Simulation summary

Compound; Space group; Case; Theory; Cleavage energy Ecl [J/m²]
MnFeCl4; C2/m; sheet, 2 layers; DFT-LDA; 0.22
Mo1 S4 Se2 W2; Cm; 2D sheet, number of layers: 1; PET-MAD-S 1.6+D3(BJ) (machine-learned potential); 0.48